Computed values

- BiCdSiS4 [P4/nnc]: r2SCAN ρ$_{calc}$ 4.27 g/cm3, energy relative to the most stable decomposition products 51 meV atom⁻¹, cohesive energy E$_{c}$ 3.45 eV per atom
- Co$_{2}$Si$_{3}$P [No. 115]: r2SCAN ρ$_{calc}$ 5.21 g/cm3, energy relative to the most stable decomposition products 64 meV atom⁻¹, cohesive energy E$_{c}$ 4.84 eV per atom, density of states at the Fermi level 0.25 per eV per atom
- Pt2SbTe2 [P63/mmc]: r²SCAN+D4 ρ$_{calc}$ 10.92 g/cm3, energy relative to the most stable decomposition products 31 meV atom⁻¹, density of states at the Fermi level 0.33 per eV per atom
- Ca$_{3}$YCoHf$_{5}$Ti$_{6}$O$_{28}$ [No. 1]: r²SCAN+rVV10 ρ$_{calc}$ 6.35 g/cm3, energy relative to the most stable decomposition products 18 meV atom⁻¹, cohesive energy E$_{c}$ 7.11 eV per atom
- LaTi(BO$_{3}$)$_{2}$ [No. 11]: r²SCAN+U ρ$_{calc}$ 4.38 g/cm3, energy relative to the most stable decomposition products 16 meV atom⁻¹
- VMoO$_{5}$ (vanadyl molybdate) [No. 85]: r²SCAN+rVV10 ρ$_{calc}$ 4.22 g/cm3, energy relative to the most stable decomposition products 6 meV atom⁻¹, cohesive energy E$_{c}$ 5.92 eV per atom
- Dy5Mg24 [I-43m]: r2SCAN ρ$_{calc}$ 3.28 g/cm3, energy relative to the most stable decomposition products 9 meV atom⁻¹, density of states at the Fermi level 0.61 per eV per atom
- K2Se5 [Cmcm]: r²SCAN+rVV10 ρ$_{calc}$ 4.00 g/cm3, energy relative to the most stable decomposition products -12 meV atom⁻¹, cohesive energy E$_{c}$ 2.89 eV per atom
- Ti$_{2}$Nb$_{2}$C$_{3}$N [No. 166]: r2SCAN ρ$_{calc}$ 6.52 g/cm3, energy relative to the most stable decomposition products 18 meV atom⁻¹, cohesive energy E$_{c}$ 7.29 eV per atom, density of states at the Fermi level 0.34 per eV per atom
- Bi$_{2}$HfO$_{4}$S [No. 7]: r²SCAN+rVV10 ρ$_{calc}$ 9.42 g/cm3, energy relative to the most stable decomposition products 33 meV atom⁻¹, cohesive energy E$_{c}$ 5.39 eV per atom
- Ca$_{8}$MnGe [No. 129]: r2SCAN ρ$_{calc}$ 2.02 g/cm3, energy relative to the most stable decomposition products 38 meV atom⁻¹, cohesive energy E$_{c}$ 2.56 eV per atom, density of states at the Fermi level 0.49 per eV per atom
- V$_{2}$MoC$_{3}$ [No. 187]: r2SCAN ρ$_{calc}$ 6.82 g/cm3, energy relative to the most stable decomposition products 137 meV atom⁻¹, cohesive energy E$_{c}$ 6.62 eV per atom, density of states at the Fermi level 0.50 per eV per atom
- Sc$_{3}$Ru$_{4}$Sn [No. 123]: r2SCAN ρ$_{calc}$ 8.39 g/cm3, energy relative to the most stable decomposition products 48 meV atom⁻¹, cohesive energy E$_{c}$ 5.59 eV per atom, density of states at the Fermi level 0.78 per eV per atom
- SmPt2B2C [I4/mmm]: r2SCAN ρ$_{calc}$ 12.18 g/cm3, energy relative to the most stable decomposition products 26 meV atom⁻¹, density of states at the Fermi level 0.36 per eV per atom
- TaWNi$_{2}$B$_{2}$ [No. 11]: r2SCAN ρ$_{calc}$ 13.26 g/cm3, energy relative to the most stable decomposition products 14 meV atom⁻¹, cohesive energy E$_{c}$ 6.79 eV per atom, density of states at the Fermi level 0.50 per eV per atom
- GaAlB2O6 [P21/c]: r2SCAN ρ$_{calc}$ 4.42 g/cm3, cohesive energy E$_{c}$ 6.17 eV per atom